Calculated properties

r2SCAN predicts that a Ga atom (bonded to 4 O at 1.82 to 1.89 Å) (the lower in coupling of 2 such) in amorphous InGaZnO₄ with a low mass density of 4.75 g cm⁻³ (defect-free, melt-quenched sample 5) (remark: such values missed their lab check; a learned potential made the glass) has a quadrupole coupling C_Q of ⁷¹Ga of 14.4 MHz and a field-gradient asymmetry η of 0.33.